Simulation summary

PBEsol+DMFT predicts that BaRh2Zn2 (I4/mmm) has a largest lasting moment of a d shell in the paramagnet of 0.043 μB and a largest instantaneous moment of a d shell of 0.985 μB. PBEsol+DMFT gives the Zr(Fe) defect (next to 8 Fe) in D03 Fe3Ga (1 out of 24) a largest lasting moment of a d shell in the paramagnet of 2.379 μB and a largest instantaneous moment of a d shell of 2.651 μB. PBEsol+DMFT gives Co3NiCu2 (P-6m2) a largest lasting moment of a d shell in the paramagnet of 0.852 μB, a largest instantaneous moment of a d shell of 1.635 μB and a mass enhancement of the quasiparticles of 2.221. PBEsol+DMFT gives the (1 1 0) face of MnFe2CoNi2 (P4/mmm) (t_film = 6.9 Å) a largest lasting moment of a d shell in the paramagnet of 3.917 μB and a largest instantaneous moment of a d shell of 3.999 μB. PBEsol+DMFT gives a thin film exposing the (001) face of CoNi (~8 Å thick ({10-11} of the parent hexagonal lattice), outermost Co replaced by Mn) a largest lasting moment of a d shell in the paramagnet of 3.577 μB and a largest instantaneous moment of a d shell of 3.723 μB. PBEsol+DMFT predicts that the V(Rh)⁰ defect in MgRhCo2C (P4/mmm) (30-atom simulation cell) has a largest lasting moment of a d shell in the paramagnet of 0.536 μB and a largest instantaneous moment of a d shell of 1.485 μB. PBEsol+DMFT predicts that KCuFCl2 (I4/mcm) has a largest lasting moment of a d shell in the paramagnet of 0.893 μB and a largest instantaneous moment of a d shell of 0.952 μB. PBEsol+DMFT predicts that the V(Co)⁰ defect in Rh7Co2 (P-31m) (27-atom simulation cell) (remark: not the ground state) has a largest lasting moment of a d shell in the paramagnet of 1.113 μB and a largest instantaneous moment of a d shell of 1.784 μB. PBEsol+DMFT gives the (1 1 1) face of VPd3 (Pm-3m) (t_film = 6.6 Å) a largest lasting moment of a d shell in the paramagnet of 2.456 μB and a largest instantaneous moment of a d shell of 2.857 μB. PBEsol+DMFT predicts that the (110) surface of CrN (I4/m) (15.9 Å film) has a largest lasting moment of a d shell in the paramagnet of 0.894 μB, a largest instantaneous moment of a d shell of 2.118 μB and a mass enhancement of the quasiparticles of 1.581. PBEsol+DMFT predicts that the (11-20) face of Be6NiZn (R-3m) (t_film = 7.3 Å) has a largest lasting moment of a d shell in the paramagnet of 0.043 μB, a largest instantaneous moment of a d shell of 0.875 μB and a mass enhancement of the quasiparticles of 1.052. PBEsol+DMFT gives V6Pb2O (P-3m1) a largest lasting moment of a d shell in the paramagnet of 0.250 μB, a largest instantaneous moment of a d shell of 1.902 μB and a mass enhancement of the quasiparticles of 1.441.